DFT results

With RPBE//rev-vdW-DF2, we obtain for Mo(N(CH3)2)4 adsorbed on Mo(321) precovered with 5.4 Al per nm² (1.67 nm² cell) (remark: the same calculation in rev-vdW-DF2 missed its lab check on clean surfaces) an adsorption energy (negative if bound) of 0.38 eV.
Calculations on Ru(dmpd)2 adsorbed on Ru(10-11) (dmpd: 2,4-dimethylpentadienyl) with optB88-vdW//rev-vdW-DF2 (remark: the same calculation in rev-vdW-DF2 missed its lab check) yield an adsorption energy (negative if bound) of -1.81 eV.